{"formula": "orthorhombic Cs₂HgClBr₃(100) surface", "sg": "No. 71", "case": "t_film = 13.6 Å", "xc": "PBEsol", "surface energy [J/m^2]": 0.14}